## SnHfS₄ (Imma), (110) face, film thickness 10.3 Å
r2SCAN meta-GGA results
average nearest-neighbour interatomic distance: 2.447 Å
film thickness (nucleus to nucleus): 8.575 Å
separation of the closest pair of atoms: 2.389 Å

## HgSnSe₂ (Cm), 2D slab, number of layers: 4
PBE+D3(BJ) results
average nearest-neighbour interatomic distance: 2.651 Å
thickness between the outermost atoms: 16.98 Å
average interlayer spacing: 4.556 Å

## Sn₂CuAu (P-3m1), (11-20) face, film thickness 8.5 Å
DFT (PBEsol) results
average nearest-neighbour interatomic distance: 2.656 Å
film thickness (nucleus to nucleus): 6.382 Å
separation of the closest pair of atoms: 2.625 Å

## GaIn₂P₃ (Imm2), (100) face, film thickness 6.0 Å
DFT-LDA results
average nearest-neighbour interatomic distance: 2.393 Å
film thickness (nucleus to nucleus): 4.517 Å
separation of the closest pair of atoms: 2.297 Å

## Ta4NbC5, (100) film, about 9 Å thick ({211} on the underlying cubic axes), with Hf for the outermost Ta
DFT (PBE) results
average nearest-neighbour interatomic distance: 2.141 Å
thickness between the outermost atoms: 8.031 Å
first-neighbor distance from a substitutional site to the film's host atoms: 2.152 Å

## WMoS3Se (Cm), sheet, 1 layer
r2SCAN+D3(BJ) results
average nearest-neighbour interatomic distance: 2.420 Å
thickness between the outermost atoms: 3.268 Å
a-axis lattice constant: 3.206 Å
lattice parameter b: 5.547 Å

## HfTaNbC3 (Imm2), (010) surface, 6.7 Å film
r2SCAN meta-GGA results
average nearest-neighbour interatomic distance: 2.188 Å
film thickness (nucleus to nucleus): 4.609 Å
separation of the closest pair of atoms: 2.087 Å

## PtHf₄S₈Se₂ (Cm), 2D slab, number of layers: 1
PBE+D3(BJ) results
average nearest-neighbour interatomic distance: 2.516 Å
thickness between the outermost atoms: 3.333 Å
a-axis lattice constant: 3.636 Å
lattice parameter b: 30.58 Å